- K3H2F in Immm, (100) facet, 9.7 Å thick film: HSE06 slab thickness between the outermost nuclei 7.722 angstrom, minimum atomic pair distance r_min 2.537 angstrom